DFT results

V_O in a-In-Ga-Zn-O (In:Ga:Zn = 1:1:4), 156-atom model no. 6
functional: r²SCAN + transition-state theory
remark: a learned potential made the glass; not checked against measurements; corrected for the glass's own relaxation
lg(D / cm² s⁻¹) at 100 °C for q = +2: -21.7
lg(D / cm² s⁻¹) at 200 °C for q = +2: -17.5
lg(D / cm² s⁻¹) at 300 °C for q = +2: -14.8
lg(D / cm² s⁻¹) at 400 °C for q = +2: -12.8

V_O in a-InGaZnO4, 168-atom model no. 2
functional: HSE06 + transition-state theory with r²SCAN prefactors
remark: a learned potential made the glass; not checked against measurements
lg(D / cm² s⁻¹) at 100 °C for q = +2: -17.4
lg(D / cm² s⁻¹) at 200 °C for q = +2: -14.1
lg(D / cm² s⁻¹) at 300 °C for q = +2: -12.0
lg(D / cm² s⁻¹) at 400 °C for q = +2: -10.6

missing oxygen atom in amorphous In-Ga oxide with an In-to-Ga atomic ratio of 1:5, 180-atom model no. 8
functional: HSE06 (relaxed in HSE06) + transition-state theory with r²SCAN prefactors
remark: a learned potential made the glass; not checked against measurements
lg(D / cm² s⁻¹) at 100 °C for q = +2: -21.5
lg(D / cm² s⁻¹) at 200 °C for q = +2: -17.2
lg(D / cm² s⁻¹) at 300 °C for q = +2: -14.5
lg(D / cm² s⁻¹) at 400 °C for q = +2: -12.5

H interstitial in amorphous Ga-Zn-O (Ga:Zn = 2:1), 168-atom model no. 3
functional: HISS + transition-state theory with r²SCAN prefactors
remark: a learned potential made the glass; the activation energy is too high, to judge by measurements
base-10 logarithm of the defect diffusivity in cm²/s at 100 °C, Fermi energy at the conduction band edge, with trapping at charge -1: -24.1
base-10 logarithm of the defect diffusivity in cm²/s at 200 °C, Fermi energy at the conduction band edge, with trapping at charge -1: -19.3
base-10 logarithm of the defect diffusivity in cm²/s at 300 °C, Fermi energy at the conduction band edge, with trapping at charge -1: -16.1
base-10 logarithm of the defect diffusivity in cm²/s at 400 °C, Fermi energy at the conduction band edge, with trapping at charge -1: -13.8

missing oxygen atom in amorphous Ga-Zn oxide with an Ga-to-Zn atomic ratio of 1:2, 156-atom model no. 5
functional: HSE06 + transition-state theory with r²SCAN prefactors
remark: a learned potential made the glass; not checked against measurements
base-10 logarithm of the defect diffusivity in cm²/s at 100 °C, Fermi energy at the conduction band edge, with trapping at charge 0: -26.1
base-10 logarithm of the defect diffusivity in cm²/s at 200 °C, Fermi energy at the conduction band edge, with trapping at charge 0: -20.5
base-10 logarithm of the defect diffusivity in cm²/s at 300 °C, Fermi energy at the conduction band edge, with trapping at charge 0: -16.8
base-10 logarithm of the defect diffusivity in cm²/s at 400 °C, Fermi energy at the conduction band edge, with trapping at charge 0: -14.2

an O vacancy in amorphous In-Ga oxide (In:Ga = 3:1), 180-atom sample no. 4
functional: HSE06 + transition-state theory with r²SCAN prefactors
remark: a learned potential made the glass; not checked against measurements; the highest saddle's energy is only estimated; corrected for the glass's own relaxation; a lower path may be missing
lg(D / cm² s⁻¹) at 100 °C for q = +2: -16.9
lg(D / cm² s⁻¹) at 200 °C for q = +2: -13.7
lg(D / cm² s⁻¹) at 300 °C for q = +2: -11.7
lg(D / cm² s⁻¹) at 400 °C for q = +2: -10.3